DFT results

[PBEsol on HSE06 geometries] wurtzite gallium(III) nitride (space group P6₃mc, hexagonal), Al–Ca defect pair (Al_Ga–Ca_Ga), charge 0, spin 1/2, about C1 symmetry, nucleus: Ca with 4 N at 2.20 to 2.26 Å, part of the defect, 2.26 Å from the atom with the most spin (remark: the isotropic part lacks core polarization): ⁴³Ca Fermi-contact hyperfine constant = 4.33 MHz, anisotropic ⁴³Ca hyperfine constant b (A∥ = a + 2b) = -4.63 MHz